First-principles data

crystal, space group, case, functional, remark, result
LaRh2NiB, P4/mmm, on the lattice of ScRh2NiB, r2SCAN+rVV10, -, electronic DOS in a window of about ±0.2 eV centered on the Fermi energy 0.136 states/eV per atom; maximum spin magnetic moment on a single atom 0.000 μ_B
Zr2N, P-31m, lattice parameters set to Zr2O values, rev-vdW-DF2, -, electronic DOS in a window of about ±0.2 eV centered on the Fermi energy 0.896 states/eV per atom
Rh4VTa3, I4/mmm, -, HSE06, -, electronic DOS in a window of about ±0.2 eV centered on the Fermi energy 0.620 states/eV per atom
RuLaGe, P63/mmc, -, LDA, -, electronic DOS in a window of about ±0.2 eV centered on the Fermi energy 0.749 states/eV per atom
In2AlMgSr2, Cm, "+2.25% uniaxial deformation along [010], cell otherwise fixed", r²SCAN, -, electronic DOS in a window of about ±0.2 eV centered on the Fermi energy 0.387 states/eV per atom; energy relative to the unstrained structure 3.678 meV per atom; axial stress under uniaxial loading (tensile positive) 1.716 GPa
PtPd2, P-3m1, +3% biaxial strain in the (0001) plane, optB88-vdW, -, electronic DOS in a window of about ±0.2 eV centered on the Fermi energy 1.992 states/eV per atom; mean Fermi speed 2.919 10⁵ m/s; energy relative to the unstrained structure 21.98 meV per atom; mean in-plane stress σ∥ (positive = tensile) 7.285 GPa
HfPt2Ga, P63/mmc, -, r2SCAN+SOC, -, electronic DOS in a window of about ±0.2 eV centered on the Fermi energy 0.373 states/eV per atom
ordered Sn0.5Si0.5P, I-42d, -, PBEsol, -, electronic DOS in a window of about ±0.2 eV centered on the Fermi energy 0.125 states/eV per atom
TaO (tantalum monoxide), R-3m, -, TM, -, electronic DOS in a window of about ±0.2 eV centered on the Fermi energy 0.428 states/eV per atom; mean Fermi speed 7.756 10⁵ m/s
CdSe, P3121, -, PBEsol, doubtful: the cell may not be fully relaxed, electronic DOS in a window of about ±0.2 eV centered on the Fermi energy 0.012 states/eV per atom
WTa4, R-3m, uniaxial strain ε = -4.5% along [11-20], SOGGA, -, electronic DOS in a window of about ±0.2 eV centered on the Fermi energy 1.025 states/eV per atom; energy relative to the unstrained structure 22.99 meV per atom; axial stress under uniaxial loading (tensile positive) -9.089 GPa
Bi2O2Te, I4/mmm, "+1.6% biaxial strain in the (110) plane, other dimensions held", LDA (VWN), -, electronic DOS in a window of about ±0.2 eV centered on the Fermi energy 0.079 states/eV per atom